We ran RPBE//r²SCAN+rVV10 on a neutral Se atom on Ge's site in clean germanium (001) surface with a 2×1 reconstruction (slab model with a 1.28 nm² lateral cell) (remark: r2SCAN+rVV10 missed its lab check; includes a rearrangement of the surface; may include the trapping of the dopant's carrier; the dopant has lost some of that site's bonds) and found that its segregation energy from layer 9 to layer 4 (beneath a dimer row), negative if favorable is -1.00 eV.